Simulation summary

the gas-phase dissociation SiH2(SiMe3) → SiH2 + SiMe3 was studied in ωB97M-V//ωB97X-D3(BJ) (remark: not checked against measurements), where its bond dissociation energy at 0 K equals 2.45 eV. the splitting of a free GaOBr molecule into neutral GaO and Br fragments was studied in B2GP-PLYP-D3(BJ)//ωB97X-D3(BJ) (remark: not checked against measurements), where its bond dissociation energy at 0 K equals 3.39 eV. Within r2SCAN-D4//ωB97X-D3(BJ), the gas-phase dissociation C2H5I → CH3CHI + H (parent molecule: iodoethane) (remark: not checked against measurements) is found to have a bond dissociation energy at 0 K of 3.93 eV. Within CCSD(T)//ωB97X-D3(BJ), the splitting of a free ZrO(OH)2 molecule into neutral Zr(OH)2 and O fragments (remark: not checked against measurements; a ground state's spin is unsure) is found to have a bond dissociation energy at 0 K of 7.60 eV. Within r2SCAN-D4//ωB97X-D3(BJ), the gas-phase dissociation BCl(NMe3) → BCl + NMe3 (remark: not checked against measurements) is found to have a bond dissociation energy at 0 K of 0.63 eV. the gas-phase dissociation BuPO3H2 → CH3CHCH2CH2P(O)(OH)2 + H (parent molecule: butylphosphonic acid) was studied in r2SCAN-D4//ωB97X-D3(BJ) (remark: not checked against measurements), where its bond dissociation energy at 0 K equals 3.92 eV. Within B2GP-PLYP-D3(BJ)//ωB97X-D3(BJ), the gas-phase dissociation AlMe2(OtBu) → AlMe2 + OtBu (remark: not checked against measurements) is found to have a bond dissociation energy at 0 K of 5.13 eV. the gas-phase dissociation HfCp2Br → HfCpBr + Cp was studied in r2SCAN-D4//ωB97X-D3(BJ) (remark: not checked against measurements; a ground state's spin is unsure), where its bond dissociation energy at 0 K equals 4.51 eV.